GaCoSc4 (C2/c) by DFT (r2SCAN) -> site-averaged Co spin moment (incl. induced contributions) 1.5 μ_B
NiSnCl6 (P-31c) by r2SCAN+U+rVV10 -> site-averaged Ni spin moment (incl. induced contributions) 2 μ_B
CsCrP2Se5S2 (C2) by r2SCAN+rVV10 -> site-averaged Cr spin moment (incl. induced contributions) 3 μ_B
FeP3O11 (C2/c) by r2SCAN+U -> site-averaged Fe spin moment (incl. induced contributions) 5 μ_B
CrOSe (C2/m) by DFT (r2SCAN) -> site-averaged Cr spin moment (incl. induced contributions) 3 μ_B
CoN4H10S2O8 (P-1) by r2SCAN+U+rVV10 -> site-averaged Co spin moment (incl. induced contributions) 3 μ_B
ZnCu2TeO6 (C2/c) by DFT (r2SCAN) -> site-averaged Cu spin moment (incl. induced contributions) 0.88 μ_B
IrRuZnBa3O9 (P-3m1) by DFT (r2SCAN) -> site-averaged Ru spin moment (incl. induced contributions) 2.72 μ_B, site-averaged Ir spin moment (incl. induced contributions) 1.69 μ_B
Rh2Sc2O7 (Fd-3m) by DFT (r2SCAN) -> site-averaged Rh spin moment (incl. induced contributions) 1 μ_B
Mn2K3Cl7 (I4/mmm) by r2SCAN+U+rVV10 -> site-averaged Mn spin moment (incl. induced contributions) 5 μ_B
LiBaFeF6 (P312) by r2SCAN+U -> site-averaged Fe spin moment (incl. induced contributions) 5 μ_B
In4Eu (C2/m) by r2SCAN+U -> site-averaged Eu spin moment (incl. induced contributions) 7.12 μ_B
Mn2LiNa3O6 (C2/m) by r2SCAN+U -> site-averaged Mn spin moment (incl. induced contributions) 3 μ_B
BaRhAsO6 (P312) by DFT (r2SCAN) -> site-averaged Rh spin moment (incl. induced contributions) 2 μ_B
ZrTaVO6 (P42nm) by r2SCAN+U -> site-averaged V spin moment (incl. induced contributions) 2 μ_B
Ga2CuO4 (I41/amd) by r2SCAN+U -> site-averaged Cu spin moment (incl. induced contributions) 1 μ_B
Hf4Co (I4/m) by DFT (r2SCAN) -> site-averaged Co spin moment (incl. induced contributions) 1.45 μ_B
Cr2MnK2Se6 (C2/m) by r2SCAN+rVV10 -> site-averaged Mn spin moment (incl. induced contributions) 3 μ_B, site-averaged Cr spin moment (incl. induced contributions) 3 μ_B
RuCuSr2O6 (I4/m) by DFT (r2SCAN) -> site-averaged Cu spin moment (incl. induced contributions) 1.04 μ_B, site-averaged Ru spin moment (incl. induced contributions) 2.03 μ_B
Fe2La2C3 (C2/m) by DFT (r2SCAN) (remark: With all its spins parallel, the crystal lies 112 meV per spin above this order in r2SCAN, which is far less than in the model. So its spins don't follow the model, and none of these values can be relied on) -> site-averaged Fe spin moment (incl. induced contributions) 1.74 μ_B
PdCoP2O7 (C2) by r2SCAN+U -> site-averaged Co spin moment (incl. induced contributions) 3 μ_B
Na2AgSnCl8 (P-1) by r2SCAN+rVV10 -> site-averaged Ag spin moment (incl. induced contributions) 1 μ_B
EuI2·2H2O (C2/c) by r2SCAN+U -> site-averaged Eu spin moment (incl. induced contributions) 6.99 μ_B
AlCrMo (I4mm) by DFT (r2SCAN) -> site-averaged Cr spin moment (incl. induced contributions) 0.99 μ_B